Computed values

Li3AsO4 (space group Pmn2_1, No. 31), substitutional chlorine on the oxygen site (site 3 of 3), 1 of 16 replaced / PBE+D3 (remark: doubtful: it includes the strain energy of another functional's geometry) / ΔE_sub: 2.86 eV
GaAlN2 (space group P3m1, No. 156), neutral vacancy on the aluminum sublattice, 36-atom simulation cell / DFT-PBEsol (remark: doubtful: the moment doesn't fit the electron count, so bands are partly filled on this k-mesh) / total spin magnetic moment of the cell: 0.582 μ_B / maximum spin magnetic moment on a single atom: 0.467 μ_B